Simulation summary

[WC] As2Mg2Zn in P3m1: median energy of optical transitions = 3.307 eV
[PET-OMat-S (machine-learned potential)] MnFeW2P4 in P-6m2, 2 + 2 superlattice: GH = 101.2 GPa, E_VRH = 255.4 GPa, Voigt-Reuss-Hill Poisson ratio ν_VRH = 0.261, polycrystalline P-wave velocity = 5.806 km/s, polycrystalline transverse sound velocity = 3.301 km/s, θD from the mean sound velocity = 459.3 K
[GGA-PBEsol] Al2MnPd in P4/mmm: DOS near EF (about ±0.4 eV) = 0.491 states/eV per atom, spin polarization around the Fermi energy = -40.56 %, largest single-site spin moment (m_max) = 2.065 μB, magnetocrystalline anisotropy energy E_MCA (positive favors an easy axis) = 0.123 meV per atom, volumetric magnetocrystalline anisotropy Kmc (positive for easy axis, negative for easy plane) = 1.473 MJ/m³, atomic orbital magnetic moment (most magnetic element) = 0.025 μB
[GGA-PBEsol] ordered BaZr0.5Ti0.5O3 in P4/mmm, 1/1 superlattice: mean atomic volume = 13.6 Å³/atom